r2SCAN gives AgMnS4Sn in No. 74 an average volume per atom of 21.0 Å3/atom.

r2SCAN gives La2O in No. 123 a La phonon band center of 86 cm-1 and an O phonon band center of 267 cm-1.